Simulation summary

crystal; space group; functional; atomic volume [Å3/atom]
Al2Co3Mn3Y4; #12; DFT-r2SCAN; 18
V2Cu3O6; #12; r2SCAN+U; 11